Calculated properties

According to PBE, Be$_5$P$_4$N$_{10}$ (P$\bar{4}$) has a formation enthalpy of -0.79 eV/atom.

According to optB86b-vdW, MoSeS (P3m1) has an energy cost of exfoliation per unit area (ΔE$_{exf}$) of 25.3 meV/Å².

According to HSEsol, TlKS$_2$ (I4/mcm) has a theoretical minimum direct band gap of 2.42 eV, a crystal density of 5.02 g/cm3 and a decomposition energy ΔE$_d$ (compound minus competing phases) of 11 meV/atom.

At the PBEsol level, MoTi$_2$Si$_6$ (C222) (compare: mixture) shows a volume calculated with the PBEsol functional of 13.57 Å³/atom and an E$_f$ (PBEsol) of -0.652 eV/atom.

At the r2SCAN+D4 level, 3R-MoS$_2$ (R3m) shows a net magnetization of 0.00 Bohr magnetons per atom.

According to HSE06, CdNa$_2$S$_2$ (Pbcn) has a theoretical bandgap of 2.89 eV.

At the r2SCAN level, Ni$_2$Co$_2$MgCa (Imm2) shows a net magnetization of 0.65 Bohr magnetons per atom.

According to HSE06, BiCsF$_6$ (R$\bar{3}$) has a theoretical minimum direct band gap of 5.57 eV.

According to r2SCAN+rVV10, BaSi3P2Se4 (C2) has a theoretical bandgap of 2.03 eV.

At the r2SCAN+rVV10 level, HBr$_3$ (P$\bar{1}$) shows a formation enthalpy of -0.12 eV/atom.

According to HSE06 with spin-orbit coupling, NbLiI$_2$Br$_4$ (C2) has a theoretical bandgap of 1.48 eV.

At the r2SCAN+rVV10 level, RuFeMnSi (F$\bar{4}$3m) shows a crystal density of 8.40 g/cm3, a decomposition energy ΔE$_d$ (compound minus competing phases) of 61 meV/atom, an E$_{coh}$ of 5.34 eV/atom and a N(E$_F$) of 0.55 per eV per atom.

According to r2SCAN+U, TiPbF$_6$ (Fm$\bar{3}$m) has an atomic volume of 20.2 Å³/atom.

At the PBE level, InCsSe$_2$ (C2) shows a formation enthalpy of -0.90 eV/atom.

At the PBE level, YIrPtAl2 (I4mm) shows an atomic volume of 18.4 Å³/atom.

At the r2SCAN level, Ru$_6$ZrLuB (F$\bar{4}$3m) shows a formation enthalpy of -0.28 eV/atom.

According to r2SCAN+rVV10, MnBr3 (Fddd) has a maximum on-site magnetic moment of 3.73 μ_B, a magnetisation μ$_{0M}$ of 0.00 T and an energy gain of the FM state over the most stable alternative spin configuration of -24 meV per magnetic atom.

According to r2SCAN+U, TaNiSr$_4$O$_8$ (Cmcm) has an atomic volume of 13.8 Å³/atom.

According to HSE06, ZrK$_3$BBr$_{10}$ (R3m) has a theoretical bandgap of 3.86 eV.

At the r2SCAN+D4 level, PtTeCl (P21/c) shows a formation enthalpy of -0.34 eV/atom.

According to r2SCAN+U+rVV10, AlVO$_6$H$_6$ (P1) has a formation enthalpy of -1.76 eV/atom.

According to PBE, SnTaRu$_2$ (Fm$\bar{3}$m) has a net magnetization of 0.13 Bohr magnetons per atom.

According to r2SCAN+U, CrFe$_4$O$_8$ (C2/m) has a formation enthalpy of -1.68 eV/atom.

At the HSE06 level, PtBaO2 (Cmcm) shows an atomic volume of 19.3 Å³/atom.